DFT results

1. barium zinc germanide Ba2ZnGe (R3m): PBEsol (remark: without LO-TO splitting) highest Γ-point phonon frequency 214 cm^-1
2. yttrium rhodium boride YRh2B2 (Fddd), constrained to the CaRh2B2 lattice: LAK DOS within ~0.2 eV of EF 0.390 states/eV per atom